crystal  space group  system  method  result
InBAlAs3  Imm2  (100) slab, 9.6 Å slab  DFT (PBEsol)  average nearest-neighbour interatomic distance 2.307 Å; height difference between the highest and lowest nuclei in the film 8.648 Å; shortest nearest-neighbor distance 2.034 Å
TaNb3As4O20  Pm  -  DFT (PBE)  ΔH_mix relative to TaAsO5 (Pnma) and NbAsO5 (Pnma) -0.033 meV/atom
ordered Rb1.5K0.5HF  I4/mmm  neutral F vacancy, 32-atom host supercell  DFT (PBEsol)  net spin magnetisation per cell 1 μ_B; maximum local spin moment 0.016 μ_B
SnPt2Se6  C2/m  -  PBE+D3(BJ)  V/N 22 A^3/atom